[LAK with a full core hole on r2SCAN geometries] amorphous indium gallium oxide with an atomic In:Ga ratio of 1:1, hydroxyl's O at interstitial H (charge +1) (remark: such values missed their lab check; a learned potential made the glass; some sites include a lasting rearrangement of the glass): mean O K-edge XAS centroid shift over 32 sites, relative to the same atom in the defect-free structure = 1.04 eV, lowest value over 32 sites of the oxygen K-edge X-ray absorption centroid shift, referenced to the same atom without the defect = 0.62 eV, O K-edge XAS center-of-mass shift relative to the same atom with no defect (top of the range over 32 sites) = 1.39 eV, site-to-site variation in the centroid shift of the oxygen K-edge absorption spectrum (1σ, 32 sites) = 0.21 eV, per-atom defect-induced shift of the O K-edge centroid, averaged over the 5 O sites coordinated by 2 In = 0.93 eV, defect-induced shift of the O K-edge XANES centroid for the same atom (mean of the 9 sites with 2 In + 1 Ga coordination) = 1.01 eV
[r2SCAN with half a core hole] amorphous In-Ga oxide (In:Ga = 1:2), O atom (of those within 4 Å) whose 1s level changes most at an O vacancy (charge 0) (remark: such values missed their lab check; a learned potential made the glass; some sites may ionize in a larger cell; some sites include a lasting rearrangement of the glass): defect-induced shift of the O K-edge XANES centroid for the same atom (mean of the 3 sites with 2 In + 2 Ga coordination) = -0.35 eV, defect-induced shift of the O K-edge XANES centroid for the same atom (mean of the 14 sites with 1 In + 2 Ga coordination) = -0.12 eV
[LAK with a full core hole on r2SCAN geometries] a-InGaZnO (In:Ga:Zn = 1:1:4), O atom (of those within 4 Å) whose 1s level changes most at an O vacancy (charge 0) (remark: such values missed their lab check; a learned potential made the glass; some sites may ionize in a larger cell; some sites include a lasting rearrangement of the glass): shift of the O K-edge absorption centroid relative to the same atom without the defect, mean over the 3 sites bonded to 1 In, 1 Ga and 2 Zn = -0.12 eV, per-atom defect-induced shift of the O K-edge centroid, averaged over the 5 O sites coordinated by 4 Zn = -0.16 eV